{"compound": "WC-type molybdenum phosphide", "system": "+0.8% uniaxial strain along [1-100]", "method": "DFT-LDA", "density of states N(E) averaged over approximately EF ± 0.2 eV [states/eV per atom]": 0.417, "average vF [10⁵ m/s]": 5.917, "elastic strain energy [meV/atom]": 0.877, "applied uniaxial stress (σ > 0 for tension) [GPa]": 2.403}
{"compound": "Pd2Mo", "space_group": "R-3m, rhombohedral", "method": "r2SCAN+SOC", "density of states N(E) averaged over approximately EF ± 0.2 eV [states/eV per atom]": 0.985, "average vF [10⁵ m/s]": 4.328}
{"compound": "RuNiLaSi2", "space_group": "I-4m2, tetragonal", "method": "r2SCAN+rVV10", "density of states N(E) averaged over approximately EF ± 0.2 eV [states/eV per atom]": 0.484}
{"compound": "AgCd", "space_group": "I41/amd, tetragonal", "system": "on the lattice of AuAg", "method": "HSE12s", "density of states N(E) averaged over approximately EF ± 0.2 eV [states/eV per atom]": 0.257, "average vF [10⁵ m/s]": 14.20}
{"compound": "δ-SnAu", "space_group": "P63/mmc, hexagonal", "system": "-1% uniaxial strain along [0001]", "method": "GAM", "density of states N(E) averaged over approximately EF ± 0.2 eV [states/eV per atom]": 0.380, "average vF [10⁵ m/s]": 10.73, "elastic strain energy [meV/atom]": 0.588, "applied uniaxial stress (σ > 0 for tension) [GPa]": -0.730}
{"compound": "Al2Co3Hf", "space_group": "P4/mmm, tetragonal", "method": "PBEsol+SOC", "density of states N(E) averaged over approximately EF ± 0.2 eV [states/eV per atom]": 0.536}
{"compound": "CuSc6P2", "space_group": "P-62m, hexagonal", "method": "DFT (PBEsol)", "density of states N(E) averaged over approximately EF ± 0.2 eV [states/eV per atom]": 1.370, "spin polarization P close to the Fermi level [%]": -3.12, "modulus of rigidity (Hill average) [GPa]": 48.30, "E_Hill [GPa]": 123.0, "stiffness matrix element C11 [GPa]": 158.5, "stiffness matrix element C12 [GPa]": 73.88}
{"compound": "BiAgSr", "space_group": "I41md, tetragonal", "method": "HSE06 hybrid DFT", "density of states N(E) averaged over approximately EF ± 0.2 eV [states/eV per atom]": 0.094}
{"compound": "Al7In", "space_group": "Fm-3m", "method": "SOGGA", "density of states N(E) averaged over approximately EF ± 0.2 eV [states/eV per atom]": 0.419}
{"compound": "Cu2AgAsTe4", "space_group": "I-42m, tetragonal", "system": "+0.8% biaxial strain in the (001) plane", "method": "r2SCAN meta-GGA", "density of states N(E) averaged over approximately EF ± 0.2 eV [states/eV per atom]": 0.203, "elastic strain energy [meV/atom]": 0.564, "mean in-plane stress σ∥ (positive = tensile) [GPa]": 0.431}
{"compound": "ZnAgPd", "space_group": "I4mm, tetragonal", "method": "HSE06 hybrid DFT", "remark": "doubtful: it relaxed to a cell whose proportions differ from the given one's by over 8%", "density of states N(E) averaged over approximately EF ± 0.2 eV [states/eV per atom]": 0.284, "average vF [10⁵ m/s]": 9.626, "modulus of rigidity (Hill average) [GPa]": 31.43, "E_Hill [GPa]": 86.07, "stiffness matrix element C11 [GPa]": 124.8, "stiffness matrix element C12 [GPa]": 100.3}
{"compound": "V2HfC2", "space_group": "R-3m, rhombohedral", "method": "DFT (PBEsol)", "density of states N(E) averaged over approximately EF ± 0.2 eV [states/eV per atom]": 0.428}